Calculated properties

According to r²SCAN, ordered Zr₀.₅Ti₀.₅N (space group P4/mmm, No. 123) has a mean atomic volume of 10.9 Å^3/atom.